DFT results

Calculations on a tantalum atom occupying a hafnium lattice site in orthorhombic HfO2 (hafnium oxide) (Pca21, #29) (charge -1, spin 1, about C1 symmetry, nucleus: Hf with 7 O at 2.05 to 2.26 Å, 3.51 Å from the atom with the most spin) with DD-PBE0 on HSE06 geometries (remark: hardly checked against measurements for such a metal; the electron may be partly the host's own; the isotropic part lacks core polarization) yield an isotropic hyperfine coupling constant of ¹⁷⁷Hf of 5.66 MHz and a dipolar ¹⁷⁷Hf hyperfine coupling constant T (A∥ = a_iso + 2T) of 0.22 MHz.

With RPBE, we obtain for W self-diffusion along the Σ3 (112)[1-10] symmetric tilt grain boundary in bcc W (remark: the same calculation in r2SCAN missed its lab check) a v_W migration energy, [1-10] direction of 1.53 eV, a v_W migration energy, [11-1] direction of 1.32 eV, a tungsten self-interstitial migration barrier, [1-10] direction of 1.24 eV and a tungsten self-interstitial migration barrier, [11-1] direction of 0.00 eV.

With r2SCAN+rVV10 + harmonic transition-state theory on rescaled rev-vdW-DF2 geometries and vibrations, we obtain for hydrogen out-diffusion at the Si-terminated MnP-type RhSi(011) surface (axes b < a < c, the most weakly bound atom of an adsorbed layer of 10.1 H atoms/nm² (8 per cell), with the others left on the surface, from its most stable site up to 2.15 Å deep to that on the surface, no tunneling) (remark: not checked against measurements) a log10 k (k in s⁻¹) at 200 °C of 11.4, a log10 k (k in s⁻¹) at 300 °C of 11.7 and a log10 k (k in s⁻¹) at 400 °C of 11.9.

Calculations on the pre-reactive complex for the protonolysis reaction GaF2I + HI → GaFI2 + HF in the gas phase (in the singlet electronic state) with ωB97X-D3(BJ) yield a distance between the Ga and F atoms whose bond is broken in the reaction of 1.76 Å, a Ga-F MBO (bond broken on reaction) of 0.96, a distance between the H and I atoms whose bond is broken in the reaction of 1.61 Å, a H-I MBO (bond broken on reaction) of 0.96, a d(Ga–I) for the bond formed by the reaction of 2.81 Å and a MBO(Ga–I) for the bond formed during the reaction of 0.35.